First-principles data

1. Al3Ta (I4/mmm), Ta on Al's site paired with interstitial Al, lowest such form found, D022 structure: r2SCAN + dilute-defect thermodynamics (remark: not checked against measurements) effective formation energy at 300 °C in the stoichiometric crystal 5.46 eV, effective defect formation energy E_f,eff from the local Arrhenius slope of concentration at 300 °C, off-stoichiometric with 0.2 at.% excess Ta 4.40 eV